Calculated properties

ordered HfSe$_{1.5}$S$_{0.5}$, isolated sheet by optB88-vdW (remark: doubtful: it includes the strain energy of another functional's geometry) → energy of mixing from HfS2 and HfSe2 as such sheets 0.765 meV/atom
Hf$_{3}$Se$_{5}$S, isolated sheet by r2SCAN (remark: doubtful: it includes the strain energy of another functional's geometry) → energy of mixing from HfS2 and HfSe2 as such sheets -0.363 meV/atom
Hf4SeS7, sheet by MACE-MPA-0+D3(BJ) (machine-learned potential) (remark: doubtful: the cell and its end members may not have kept one structure) → energy of mixing from HfS2 and HfSe2 as such sheets 0.792 meV/atom